Computed values

At the r2SCAN+rVV10 level, Ba2ZrTe4 (space group Pbam) shows a theoretical density of 5.50 g/cm^3, an energy above the convex hull of competing phases of 72 meV/atom and an E_coh per atom of 4.51 eV atom⁻¹.

According to HSE06, SeBr2Cl2 (space group I-42m) has a calculated Eg^dir of 3.40 eV.

At the r²SCAN level, CdBrCl (space group Pnma) shows a magnetic moment per atom of 0.00 Bohr magnetons per atom.

At the r²SCAN level, Ca5Ga2N4 (space group Cmce) shows a magnetic moment per atom of 0.06 Bohr magnetons per atom.

At the a learned potential, quasi-harmonic to first order, on a structure that the potential relaxed and DFT didn't level, BeB2C2 (space group Pmc21) shows a MLIP-predicted CLTE at T = 300 K, averaged over the three axes of 3.8 ppm/°C, a linear thermal expansivity α averaged over 300–1000 K with a machine-learned force field of 6.3 ppm/°C, an average Grüneisen parameter at 300 K from a machine-learning potential of 0.71, a thermal pressure coefficient at 300 K from a machine-learning potential of 1.65 MPa/K, an a-axis CTE at 300 K (MLIP) of 1.1 ppm/°C and a MLIP-predicted axial thermal expansion coefficient αb at 300 K of 1.1 ppm/°C.

According to HSE06, Pb3I2Cl4 (space group R-3m) has a calculated band-gap energy of 3.29 eV.

At the HSE06+D3 level, K2CaGe2Te2O12 (space group C2/m) shows a calculated band-gap energy of 2.71 eV.

According to a calculation of effective masses (r2SCAN on HSE06's structure, without spin-orbit coupling), Ruddlesden-Popper Sr2TiO4 (space group I4/mmm) has a hole effective mass in the heaviest direction of 2.71 m₀, a VB1–VB2 splitting at the VBM of 0.20 eV, a minimum energy separation to the next conduction band for states near the CBM of 0.78 eV and a minimum splitting between the top two valence bands near the VBM of 0.12 eV.

According to HSE06, foordite SnNb2O6 has a calculated Eg^dir of 2.57 eV.

At the r²SCAN level, Ca2Pd4As3 (space group I-4m2) shows a magnetic moment per atom of 0.00 Bohr magnetons per atom.

At the r²SCAN level, La6CdIn (space group R32) shows a formation enthalpy of -0.27 eV atom⁻¹.

According to r²SCAN, BaMgF4 (space group Cmc21) has a hydrostatic piezoelectric coefficient dh of 6.4 pC/N, a minimum principal piezoelectric strain coefficient for a field along the polar axis of -4.7 pC/N and a max. piezoelectric shear coefficient d_shear of 22.0 pC/N.

At the r²SCAN level, Tb2CuO4 (space group I4/mmm) (remark: 4f moments left out) shows a magnetic moment per atom of 0.00 Bohr magnetons per atom.

At the r²SCAN level, RbKCu4Si2 (space group P-6m2) shows a phonon-limited resistivity along the most conductive direction at 300 K of 14.09 uOhm cm, a ratio of the largest to the smallest principal resistivity of 257.58, an electrical resistivity due to phonon scattering at 77 K, calculated with Ziman's formula and the r2SCAN functional of 4.09 uOhm cm, a r2SCAN phonon-limited TCR at 300 K of 0.35 % per K, a Drude relaxation time at 300 K (r2SCAN) of 8.8 fs and a r2SCAN plasma frequency of 5.12 eV.

According to r²SCAN, α-TeI (space group P-1) has a minimum direct band gap in r2SCAN (starting point of the model) of 0.96 eV. Measurements on it find an optical gap of 1.0 eV (α, powder, diffuse reflectance).

At the r²SCAN level, Sr2AuSi3 (space group Fmmm) shows a flat-surface solar absorptance of 59 %, a −ε1/ε2 at 250 nm of 0.20, a power reflection coefficient at 250 nm of 46 % and a visible light transmission (VLT) at 10 nm film thickness of 26 %.

At the r²SCAN level, RbAgTa2O6 (space group Fm-3m) (remark: without LO-TO splitting) shows a highest optical phonon frequency at Γ of 921 cm⁻¹.

According to r²SCAN, TaPdAu (space group Pmmm) has a formation enthalpy of -0.31 eV atom⁻¹.

At the r2SCAN+rVV10 level, Zn2Se4O9 (space group P-1) shows a formation enthalpy of -0.98 eV atom⁻¹.

According to PBEsol, Hf2Pb (space group I4/mmm) has a theoretical density of 13.95 g/cm^3 and a DOS at the Fermi level of 0.80 per eV per atom.

According to r²SCAN, ThIrP (space group P3m1) has a theoretical density of 12.64 g/cm^3, an E_coh per atom of 6.86 eV atom⁻¹ and a DOS at the Fermi level of 0.423 per eV per atom.

At the r²SCAN level, Ni3Si6As2P7 (space group Imm2) shows a magnetic moment per atom of 0.00 Bohr magnetons per atom.

According to r²SCAN, Sc3Ir3SiP2 (space group P-62m) has a calculated band-gap energy of 0.00 eV.

According to vdW-DF-cx, InBi (space group P4/nmm) has a magnetic moment per atom of 0.00 Bohr magnetons per atom.